DFT results

Pca21-phase Hf₀.₅Zr₀.₅O₂ doped with 6.25% Al and 6.25% Gd (cation-site basis) and containing 3.12% compensating O vacancies (O-site basis), zero stress, one Hf₁₄Zr₁₄Al₂Gd₂O₆₂ special quasirandom structure (SQS); r²SCAN+rVV10; density ρ 7.948 g/cm³; effective infrared-active mode frequency 258 cm-1
an O vacancy with added H and F near the interface of amorphous Al2O3 on amorphous InGaZnO4, 0.4 Å into the amorphous Al2O3 from interface 2; TASK (remark: one site in one model; shallow levels aren't counted; includes a wider rearrangement of the stack); stable charge state q at EF = EV (amorphous InGaZnO₄) 2 e; stable charge state at the CBM of amorphous InGaZnO₄ 0.00 e
a-In–Ga–Zn–O with cation ratio In:Ga:Zn = 10:1:1, O atom (neighbours In at 2.07 Å (which has 6 O), In at 2.12 Å (6 O), In at 2.21 Å (6 O), Zn at 2.30 Å (5 O)), sample 3, generated by quenching, no defect introduced, smeared by 1 eV, energy axis anchored to the peak position measured for ZnO; LAK with a full core hole on r²SCAN geometries (remark: not checked against measurements; a learned potential made the glass); oxygen K-edge photoabsorption cross section at peak 1 of 2 0.95 Mb; absolute height of the 2nd of 2 peaks in the oxygen K-edge absorption spectrum 0.76 Mb
gas-phase dissociative ionization e⁻ + Cl2 → Cl⁺ + Cl + 2 e⁻, parent molecule: chlorine; PBE0-D3(BJ)//ωB97X-D3(BJ); thermochemical threshold at 0 K 15.46 eV
wurtzite CdS (P63mc), As on Cd's site; HSE06 hybrid DFT; maximum stable charge state 3 e; lowest stable charge state 0.00 e
amorphous InGaZnO4, O atom (bonded to 1 In, 1 Ga and 1 Zn; to 2 In, 1 Ga and 1 Zn without the defect; 2.95 Å from the defect) at an O vacancy (charge 0; the missing O was bonded to 2 In and 2 Zn; nearest metals In at 1.4 Å, Zn at 1.8 Å, In at 2.4 Å, Zn at 2.8 Å and In at 3.8 Å); HSE06 on r²SCAN geometries (remark: such values missed their lab check; a learned potential made the glass); ¹⁷O quadrupole coupling C_Q (eQV_zz/h) 4.97 MHz
reaction Ti(CH3)Cl3(g) + 7/4 Si2H6(g) → TiSi2(s) + 3/2 SiCl2(g) + 19/4 H2(g) + CH4(g); CCSD(T) with measured sublimation enthalpies and rev-vdW-DF2's formation energy of the solid; reaction enthalpy at 298 K 0.01 eV
β-Ga₂O₃, Oᵢ, charge +1, spin 1/2, about C1 symmetry, nucleus: Ga with 6 O at 1.92 to 2.06 Å, 2.94 Å from the atom with the most spin; PBEsol on HSE06 geometries; ⁶⁹Ga nuclear quadrupole coupling eQV_zz/h -10.5 MHz; spin density integrated over the atom's Voronoi cell -0.002 electrons
gas-phase dissociation OMCTS → C8H23O4Si4 (SMILES [CH2][Si]1(C)O[Si](C)(C)O[Si](C)(C)O[Si](C)(C)O1) + H, parent molecule: octamethylcyclotetrasiloxane; r²SCAN-D4//ωB97X-D3(BJ) (remark: not checked against measurements); dissociation energy at 0 K 4.14 eV
wurtzite GaN (P63mc), interstitial Ni, charge +2, spin 1, about C3v symmetry, nucleus: Ga with 4 N at 1.93 to 2.01 Å, 4.07 Å from the atom with the most spin, mean of 3 alike; DD-PBE0 on HSE06 geometries (remark: the isotropic part lacks core polarization); isotropic hyperfine parameter a(⁶⁹Ga) 31.2 MHz; b(⁶⁹Ga) (axial hf term, A∥ = a + 2b) 4.38 MHz
zincite (ZnO), Ag(Zn), charge 0, spin 1/2, about C3v symmetry, nucleus: O with 4 Zn at 1.97 Å, 4.96 Å from the atom with the most spin, mean of 3 alike; HSE06 hybrid DFT; ¹⁷O A_iso -2.26 MHz; b(¹⁷O) in A∥ = a + 2b -1.75 MHz; CQ(¹⁷O) -0.12 MHz; EFG asymmetry (Vxx − Vyy)/Vzz 0.45; spin density integrated over the atom's Voronoi cell 0.009 electrons; integrated p spin density inside the atomic PAW sphere 0.008 electrons
Re at the coincidence interface of Mo(110) with bcc Ta(110), most stable site, one solute atom per 0.63 nm², matched at 9:8 surface cells, rotated by 19.5°, Ta strained by 1.1% and 1.1%; r2SCAN meta-GGA (remark: an idealized interface, with no sites tried inside the Ta; an atom of the conductor has entered the other material); d_min(Re-Ta) at the Re solute 2.65 angstrom; d_min(Re-Mo) at the Re solute 2.66 angstrom; Bader charge of solute Re -1.34 e; Voronoi volume VV of solute Re 16.4 Å3
HfO₂ in the tetragonal P42/nmc structure with Mg replacing 6.25% of the cations, charge-balanced by vacancies on 3.12% of the O sites, zero stress, one Hf₃₀Mg₂O₆₂ special quasirandom structure (SQS); DFT-LDA (remark: the same calculation in r2SCAN+rVV10 missed its lab check; the tetragonal cell is distorted, and is tetragonal only on average); E − E_Pca2_1 5.3 meV per formula unit
bare Ru(0001), band of the O-H stretch of OH bonded to three Ru (one mode per cell) at the reacting site after the step H2O → OH* + H* (H2O dissociates at a bond to H), 1.0 nm² cell; GGA-PBEsol (remark: not checked against measurements; the product may have lower forms); infrared band strength per cell for out-of-plane polarisation 46 km/mol
W at an Ti site in a-Ti₄₂Si₈N₅₀, unweighted average over sites; PBEsol on r²SCAN geometries (remark: not checked against measurements; a learned potential made the glass); substitutional energy with respect to bulk tungsten and bulk titanium 2.54 eV
a-InGaO (In:Ga = 3:1), O atom (bonded to 3 In at 2.06 to 2.10 Å), sample 4, generated by quenching, no defect introduced; r2SCAN meta-GGA (remark: such values missed their lab check; a learned potential made the glass); ¹⁷O quadrupole coupling C_Q (eQV_zz/h) 4.43 MHz; electric-field-gradient (EFG) asymmetry η 0.29
cubic diamond (C), V(C), net magnetization 0 μB (q = 0), 1 μB (q = -1), metastable geometry for q = -1; HSE06 hybrid DFT (remark: the spin is unsure; may be a broken-symmetry spin state); (0/-1) acceptor level above the valence band 2.58 eV; (0/-1) acceptor level below the conduction band 2.71 eV
reaction SiCH3* → CH3* + Si* on Si-terminated MnP-type RhSi(011) (axes b < a < c); RPBE//rev-vdW-DF2 (remark: not checked against measurements); reaction energy with each species adsorbed separately -0.15 eV
a-In–Ga–Zn–O with cation ratio In:Ga:Zn = 5:1:6, O atom (bonded to 1 In and 3 Zn at 1.93 to 2.19 Å), sample 1, generated by quenching, no defect introduced; LAK on r²SCAN geometries (remark: such values missed their lab check; a learned potential made the glass); ¹⁷O quadrupole coupling C_Q (eQV_zz/h) -2.37 MHz
isolated Be⁰–Ru⁰ atom pair, lowest electronic state obtained, classical binary collision, repulsive part of the potential only, energy in the centre-of-mass frame; scalar-relativistic LDA (remark: not checked against measurements); transport cross section at 100 eV 2.09 Å²; transport cross section at 300 eV 1.17 Å²; transport cross section at 1000 eV 0.532 Å²; transport cross section at 3000 eV 0.222 Å²
a single Mo adatom on Ta(110) with Mo in a quarter of its top layer; GGA-PBEsol (remark: the same calculation in r2SCAN+rVV10 missed its lab check on metal adatoms; the added element's arrangement is assumed); ΔE_ads from the free atom (negative = exothermic) -6.068 eV
H-covered Ge(110), reaction SiH2Cl2(g) + H* → SiH2Cl* + HCl(g) (exchange with a surface group; the two bonds swap partners) at a surface Ge atom, 1.36 nm² cell; RPBE//r²SCAN+rVV10 (remark: not checked against measurements); adsorption energy prior to reaction, negative for binding 0.15 eV; reaction energy from separated reactants to separated products 0.85 eV; reaction energy ΔE, separated reactants → adsorbed products (before desorption) 0.90 eV; desorption energy of the gas-phase product -0.05 eV
the aqueous cleavage of the Zn-O bond of Zn(OH)(H2O)2-OZn(OH)(H2O)2 (a cluster model of an oxide of In, Ga, Zn or Sn, such as IGZO or ITO) by HF with H3O⁺, 3 further explicit waters, etchant at 1 mol/L, its parts already together, a path on which the metal first binds the new group; PBE0-D3(BJ)/SMD//B3LYP-D4 (remark: this method missed its lab check; the change with temperature is unreliable; the metal has fewer neighbors than in many solids, so may react far more easily than its film; the metal may hold too few waters; ωB97M-V's barriers on metals are below measured ones; forms with a further bridge, which can be much lower, were left out); log10 k (Eyring, per bond, k in s⁻¹, 80 °C, 1 M preassociated etchant) 8.3
borosilicate glass with four B to 15 Si (modelled as Si30B8O72), one H2 molecule, at one cell's lowest site, centred 3.18 Å from the nearest atom of the undisturbed glass, closest contact H to O 2.86 Å; r²SCAN+rVV10 (remark: not checked against measurements; the glass is a bond-switching model); dissolution energy (referenced to the free gas, negative if favorable) -0.14 eV; zero-point energy correction to the solution energy 0.04 eV